| Crystal | Symmetry | System | Method | Result |
|---|---|---|---|---|
| InPt2Cr | P4/mmm, no. 123 | -1.2% biaxial strain parallel to (001) | LDA | highest spin magnetic moment among all atomic sites 3.311 μB |
| Zn4Cd3SSe6 | Cm, no. 8 | - | Stillinger-Weber (force field) | volume per atom 24.3 Å³ per atom |
| Mg4LaGe3 | P4/mmm | - | r2SCAN+SOC | volume per atom 22.0 Å³ per atom |
| Sn3Pb4Te7 | R3m, no. 160 | -2.4% biaxial strain parallel to (0001) | PET-OMat-S (machine-learned potential) | volume per atom 33.7 Å³ per atom |